Within r²SCAN-D4//ωB97X-D3(BJ), the gas-phase dissociative ionization e⁻ + SeMe2 → SeMe⁺ + CH3 + 2 e⁻ (remark: not checked against measurements) is found to have a thermochemical onset at 0 K of 11.25 eV. Within PBE0-D3(BJ)//ωB97X-D3(BJ), the gas-phase dissociative ionization e⁻ + PbBr2 → PbBr⁺ + Br + 2 e⁻ (remark: not checked against measurements) is found to have a thermochemical onset at 0 K of 10.25 eV. Within r²SCAN-D4//ωB97X-D3(BJ), the gas-phase ion-pair formation e⁻ + GaMe3(NH3) → GaMe3⁻ + NH3⁺ + e⁻ (remark: not checked against measurements) is found to have a thermochemical onset at 0 K of 10.67 eV. the gas-phase dissociative ionization e⁻ + MoO2(OEt) → MoO2 + OEt⁺ (rearranged) + 2 e⁻ was studied in ωB97M-V//ωB97X-D3(BJ) (remark: not checked against measurements), where its thermochemical onset at 0 K equals 10.67 eV. Within PBE0-D3(BJ)//ωB97X-D3(BJ), the gas-phase ion-pair formation e⁻ + W(iPr)Cl5 → W(iPr)Cl4⁺ + Cl⁻ + e⁻ (remark: not checked against measurements; a ground state's spin is unsure) is found to have a thermochemical onset at 0 K of 6.33 eV. the gas-phase dissociative ionization e⁻ + IrMeCl2 → IrMeCl⁺ + Cl + 2 e⁻ was studied in CCSD(T)//ωB97X-D3(BJ) (remark: not checked against measurements), where its thermochemical onset at 0 K equals 12.29 eV. Within PBE0-D3(BJ)//ωB97X-D3(BJ), the dissociative (e,2e) reaction of gas-phase SiCl2(OSiH3) leading to neutral SiCl(OSiH3) and the Cl⁺ ion (remark: not checked against measurements) is found to have a thermochemical onset at 0 K of 15.91 eV. Within PBE0-D3(BJ)//ωB97X-D3(BJ), the gas-phase ion-pair formation e⁻ + AlMe2(NHMe) → AlMe2⁻ + NHMe⁺ (rearranged) + e⁻ (remark: not checked against measurements) is found to have a thermochemical onset at 0 K of 9.45 eV. the gas-phase ion-pair formation e⁻ + Rh(acac)(C2H4) → Rh(C2H4)⁺ + acac⁻ + e⁻ (acac: acetylacetonato) was studied in PBE0-D3(BJ)//ωB97X-D3(BJ) (remark: not checked against measurements), where its thermochemical onset at 0 K equals 7.78 eV. Within B2GP-PLYP-D3(BJ)//ωB97X-D3(BJ), the gas-phase dissociative ionization e⁻ + Au(PMe3) → Au + PMe3⁺ + 2 e⁻ (remark: not checked against measurements) is found to have a thermochemical onset at 0 K of 9.16 eV. Within B2GP-PLYP-D3(BJ)//ωB97X-D3(BJ), the gas-phase DI channel e⁻ + WHCl5 → 2e⁻ + WCl5⁺ + H (remark: not checked against measurements) is found to have a thermochemical onset at 0 K of 9.73 eV. Within ωB97M-V//ωB97X-D3(BJ), the gas-phase dissociative electron attachment e⁻ + SiH3(CH2SiMe3) → SiH3⁻ + CH2SiMe3 (remark: not checked against measurements) is found to have a thermochemical onset at 0 K of 2.36 eV. the gas-phase ion-pair formation e⁻ + InMe(NCO) → In(NCO)⁻ + CH3⁺ + e⁻ was studied in r²SCAN-D4//ωB97X-D3(BJ) (remark: not checked against measurements), where its thermochemical onset at 0 K equals 10.07 eV. Within B2GP-PLYP-D3(BJ)//ωB97X-D3(BJ), the gas-phase ion-pair formation e⁻ + CHF2 → CF2⁺ + H⁻ + e⁻ (remark: not checked against measurements) is found to have a thermochemical onset at 0 K of 13.51 eV. Within ωB97M-V//ωB97X-D3(BJ), the gas-phase dissociative electron attachment e⁻ + APTES → CH3CH2OSi(O)(OCH2CH3)CH2CH2CH2NH2 + C2H5⁻ (parent molecule: (3-aminopropyl)triethoxysilane) (remark: not checked against measurements) is found to have a thermochemical onset at 0 K of 4.10 eV. the gas-phase dissociative electron attachment e⁻ + Ge(OH)(hfac) → Ge(hfac)⁻ + OH (hfac: hexafluoroacetylacetonato) was studied in PBE0-D3(BJ)//ωB97X-D3(BJ) (remark: not checked against measurements; a ground state's spin is unsure), where its thermochemical onset at 0 K equals 2.00 eV. the gas-phase dissociative electron attachment e⁻ + TaCl5(CO) → TaCl4(CO)⁻ + Cl was studied in PBE0-D3(BJ)//ωB97X-D3(BJ) (remark: not checked against measurements), where its thermochemical onset at 0 K equals 0.62 eV. Within ωB97M-V//ωB97X-D3(BJ), the gas-phase dissociative ionization e⁻ + B(allyl)Cl2 → B(allyl)Cl⁺ + Cl + 2 e⁻ (remark: not checked against measurements) is found to have a thermochemical onset at 0 K of 11.69 eV. the gas-phase ion-pair formation e⁻ + W(NtBu) → W⁻ + NtBu⁺ (rearranged) + e⁻ was studied in B2GP-PLYP-D3(BJ)//ωB97X-D3(BJ) (remark: not checked against measurements; spin-contaminated), where its thermochemical onset at 0 K equals 10.82 eV. Within ωB97M-V//ωB97X-D3(BJ), the gas-phase dissociative ionization e⁻ + Si(SiMe3)F3 → SiF3⁺ + SiMe3 + 2 e⁻ (remark: not checked against measurements) is found to have a thermochemical onset at 0 K of 12.84 eV. the dissociative (e,2e) reaction of gas-phase ScCl2Br leading to neutral ScCl2 and the Br⁺ ion was studied in ωB97M-V//ωB97X-D3(BJ) (remark: not checked against measurements; unsure, as CCSD(T) disagrees), where its thermochemical onset at 0 K equals 16.05 eV. the gas-phase dissociative electron attachment e⁻ + Te(NMe2) → Te⁻ + NMe2 was studied in ωB97M-V//ωB97X-D3(BJ) (remark: not checked against measurements), where its thermochemical onset at 0 K equals -0.07 eV. the gas-phase dissociative ionization e⁻ + NiCpH → NiH + Cp⁺ + 2 e⁻ was studied in B2GP-PLYP-D3(BJ)//ωB97X-D3(BJ) (remark: not checked against measurements; spin-contaminated), where its thermochemical onset at 0 K equals 11.32 eV. Within ωB97M-V//ωB97X-D3(BJ), the Bi⁺ + NH2⁻ ion-pair channel in electron collisions with gas-phase Bi(NH2) (remark: not checked against measurements; an atom's spin-orbit lowering may be too small) is found to have a thermochemical onset at 0 K of 8.62 eV. the gas-phase ion-pair dissociation e⁻ + SnH3I → SnH2I⁺ + H⁻ + e⁻ was studied in ωB97M-V//ωB97X-D3(BJ) (remark: not checked against measurements), where its thermochemical onset at 0 K equals 9.88 eV. the In(OH)⁻ + Cl dissociation channel of electron attachment to an isolated InCl(OH) molecule was studied in B2GP-PLYP-D3(BJ)//ωB97X-D3(BJ) (remark: not checked against measurements), where its thermochemical onset at 0 K equals 1.87 eV. Within CCSD(T)//ωB97X-D3(BJ), the gas-phase DI channel e⁻ + AsO2 → 2e⁻ + AsO⁺ + O (remark: not checked against measurements) is found to have a thermochemical onset at 0 K of 11.89 eV. Within r²SCAN-D4//ωB97X-D3(BJ), the gas-phase dissociative electron attachment e⁻ + ReO2Me → ReO2 + CH3⁻ (remark: not checked against measurements) is found to have a thermochemical onset at 0 K of 3.41 eV. Within r²SCAN-D4//ωB97X-D3(BJ), the dissociative (e,2e) reaction of gas-phase InCl3(AsH3) leading to neutral InCl2(AsH3) and the Cl⁺ ion (remark: not checked against measurements) is found to have a thermochemical onset at 0 K of 16.84 eV. the gas-phase dissociative ionization e⁻ + CoBr(CO)2 → CoBr(CO) + CO⁺ + 2 e⁻ was studied in PBE0-D3(BJ)//ωB97X-D3(BJ) (remark: not checked against measurements), where its thermochemical onset at 0 K equals 14.99 eV. Within ωB97M-V//ωB97X-D3(BJ), the gas-phase dissociative ionization e⁻ + SnMe3Et → SnMe3⁺ + C2H5 + 2 e⁻ (remark: not checked against measurements) is found to have a thermochemical onset at 0 K of 9.10 eV. Within PBE0-D3(BJ)//ωB97X-D3(BJ), the loss of O⁻ from AsO2F on gas-phase electron attachment to leave neutral AsOF (remark: not checked against measurements) is found to have a thermochemical onset at 0 K of 1.23 eV.